First-principles data

MgO₈Si₂Zn₃ (C2), Liᵢ (q = 0) defect, 28-atom supercell
functional: SCAN+rVV10
calculated maximum gap around the Fermi energy: 3.470 eV
calculated ε(lowest unoccupied) − ε(highest occupied): 0.000 eV

Fe₃NiZr₂ (R3̄m)
functional: r2SCAN
remark: not the ground state
density of states within about 0.4 eV of the Fermi energy: 0.948 states/eV per atom
spin polarisation of the electronic states near the Fermi level: -38.39 %
maximum local spin moment: 2.107 μB

(0 0 1) AlPtSc surface (Pnma), d_slab = 3.8 Å
functional: r2SCAN+SOC
remark: doubtful: it includes the strain energy of another functional's geometry
surface formation energy: 1.57 J m⁻²

Hf2TaAlC3 (R3m), neutral Hf vacancy (site 2 of 2), 28-atom cell, from the pure elements
functional: PBEsol
ΔEf: 7.76 eV

AgMg₅Zn₂ (I4/mcm), Cd_Zn defect, doped with 25% cadmium
functional: r2SCAN+SOC
density of states within about 0.4 eV of the Fermi energy: 0.305 states/eV per atom

Mn₅Ni (P6̄2m)
functional: PBEsol
density of states within about 0.2 eV of the Fermi energy: 1.281 states/eV per atom
modulus of rigidity (Hill average): 132.2 GPa
Hill-averaged Young's modulus: 346.2 GPa
elastic constant C11: 470.3 GPa
elastic constant C12: 254.1 GPa
elastic constant C13: 178.6 GPa

FeRuScZr (F4̄3m)
functional: MACE-MPA-0 (machine-learned potential)
E_f: -0.39 eV/atom

AuAg3 (C2/m), (010) surface, 7.2 Å film
functional: r2SCAN+D3(BJ)
density of states within about 0.2 eV of the Fermi energy: 0.255 states/eV per atom

ZrCo4Ge6 (I-42m)
functional: SevenNet-l3i5 (machine-learned potential)
elastic constant C44: 34.42 GPa
ν_VRH: 0.360
vL (polycrystal): 4.746 km s⁻¹
transverse sound velocity vt of the polycrystalline aggregate: 2.219 km s⁻¹
Debye temperature (elastic): 300.0 K

Cu₂Ga₃InTe₈ (F222)
functional: MACE-MPA-0 (machine-learned potential)
bulk modulus K: 26 GPa

Cd₆HgSe₇ (R3m)
functional: r2SCAN
lattice parameter a: 4.344 angstrom
c: 74.39 angstrom

(0 0 1) AlGaTi surface (I4₁/amd), d_slab = 12.0 Å
functional: r2SCAN
density of states within about 0.2 eV of the Fermi energy: 0.443 states/eV per atom

B1 NY, Pd_Y defect, substitution level 1/16
functional: TASK
remark: doubtful
net spin magnetic moment per cell: 0.480 μB
maximum local spin moment: 0.264 μB

Al₃Ga₂InSb₆ (Cm), In_Ga (q = 0) defect (site 2 of 2), 36-atom supercell
functional: r2SCAN
average outward displacement of the defect's nearest neighbors: 0.130 angstrom
maximum displacement of a host atom from its unrelaxed position: 0.143 angstrom

BiSbSnZn, thin (112̄0)-oriented layer, ~9 Å thick, indexed on the ordered crystal's axes
functional: PBEsol
density of states within about 0.2 eV of the Fermi energy: 0.146 states/eV per atom

AlCoRhZn (F4̄3m)
functional: HSE12s
calculated band gap Eg: 0.00 eV